According to r2SCAN meta-GGA, V5Se4 (I4/m) has a cell volume per atom of 16.0 Å³ per atom. At the BLYP level, La2Cr2CSi2 (I4/mmm) (pressure: 6 GPa) shows a density of electronic states g(E) within roughly 0.2 eV on either side of the Fermi level of 0.886 states/eV per atom. At the DFT (PBEsol) level, KNaTa2O6 (Amm2) (under biaxial strain of -1.5% in the (100) plane) shows a lattice parameter a of 7.977 Å, a b lattice parameter of 5.530 Å, a unit-cell edge length c of 5.530 Å, a mass density of 7.079 g/cm3, a mean distance to the closest neighbouring atom of 2.124 Å and a distance from K to its farthest first-shell neighbor of 2.822 Å. According to vdW-DF2, LiFeBr2I2 (C2) (+1.5% biaxial strain parallel to (001), zero out-of-plane strain) has a calculated E_gap of 0.80 eV.